DFT results

formula; symmetry; system; theory; result
Rb4SeTe; R-3m; -; MACE-MPA-0+D3(BJ) (machine-learned potential); "elastic constant C44 6.28 GPa; Poisson's ratio (Voigt–Reuss–Hill average) 0.295; longitudinal wave speed c_L in a polycrystal 2.693 km/s; speed of sound (shear waves, polycrystal) 1.451 km/s; Debye characteristic temperature from elastic data 134.1 K"
Rb2LiGaF6; R-3m; Al substituting for Ga (site 2 of 2), 1 in 4; r²SCAN; "lattice parameter a 5.830 Å; c-axis length 28.26 Å; average bond length at the dopant site (6 nearest neighbors) 1.810 Å; ΔV_atom/V_atom -0.772 %"